Simulation summary

alpha-quartz GeO2 [P3121], (0001) surface, 7.7 Å film
functional: PBE0@PBE
calculated E$_g$^dir: 5.148 eV
measured: bulk GeO2 (hexagonal, quartz type, P3121): band gap 6.6 eV